First-principles data

Formula & System & Functional & Remark & PKa at 25 °C \\
\hline
deprotonation of [Sr(C2O4)(H2O)6] to [Sr(C2O4)(OH)(H2O)5]⁻ and H⁺ in aqueous solution & ligand, in any protonation state: oxalate & r2SCAN-D4/SMD//B3LYP-D4 with 12 explicit outer waters & the same calculation in ωB97M-V/SMD missed its lab check; the method's mean absolute error on like measurements is 2.6 log units & 9.6 \\